Computed values

crystal & system & functional & remark & C_Q(⁶⁷Zn) [MHz] \\
\hline
a-InGaZnO$_4$ at a low density of 4.75 g/cm³ & Zn atom (bonded to 4 O; 3.26 Å from the defect) at an O vacancy (charge 0; the missing O was bonded to 1 In and 2 Ga; nearest metals Ga at 1.5 Å, In at 1.9 Å, Ga at 2.7 Å, Zn at 3.2 Å and Zn at 3.3 Å) & HSE06 on r²SCAN geometries & such values missed their lab check; a learned potential made the glass & 22.7 \\